First-principles data

Formula; Case; Functional; Remark; Result
dehydrated surface of amorphous SiO₂ with strained, exposed silicon sites and free OH groups at 1.4 nm⁻²; band of the O-H stretch of OH bonded to Si (one mode per cell) at the reacting site before the step O-H* + SiMe3(NMe2) → O-SiMe3* + HNMe2, 1.5 nm² cell; DFT-PBEsol; "not checked against measurements; one small patch, and a learned potential made the glass; rough, from few k-points"; absolute IR intensity A per cell (E ∥ surface, both directions summed) 100 km/mol
β-Si₃N₄(0001) with 6.0 NH₂/nm² and 6.0 NH/nm²; band of the antisymmetric Si-H stretch of SiH2 bonded to I and N (one mode per cell) at the reacting site after the step N-H* + SiH2I2 → N-SiH2I* + HI, 1.5 nm² cell; DFT-PBEsol; "not checked against measurements; the product may have lower forms; rough, from few k-points"; absolute IR intensity A per cell (E ∥ surface, both directions summed) 120 km/mol
Si(001)-(2×1) surface terminated with hydrogen except at the reaction site; band of the rock of SiH2 bonded to Cl and Ge (one mode per cell) at the reacting site after the step SiH2Cl2(g) → SiH2Cl* + Cl* (at the two atoms of one dimer (bare Si and bare Ge)), 2.4 nm² cell; DFT-PBEsol; "not checked against measurements; the product may have lower forms"; out-of-plane IR intensity per cell 0.0 km/mol
hydroxylated (1̄11) surface of monoclinic HfO₂ with 2.3 terminal OH/nm² and 2.3 bridging OH/nm²; band of the O-H stretch of hydrogen-bonded OH bonded to two Hf (2 modes per cell) at the reacting site before the step O-H* + HfBr4 → O-HfBr3* + HBr, 1.3 nm² cell; rev-vdW-DF2; not checked against measurements; out-of-plane IR intensity per cell 74 km/mol
bare AlN(10-10); "band of the Si-N stretch of N bonded to three Al and Si (mixed with the skeletal bend at Al bonded to four N; one mode per cell) at the reacting site after the step SiMe3(NMe2) → SiMe3* + NMe2*, 0.9 nm² cell"; rev-vdW-DF2; "not checked against measurements; the product may have lower forms"; out-of-plane IR intensity per cell 37 km/mol